First-principles data

Compound & Symmetry & System & Method & Cell volume per atom [Å³ per atom] \\
\hline
InAlO3 & R3c & -1% biaxial strain in the (0001) plane & PET-OMat-S (machine-learned potential) & 10.4 \\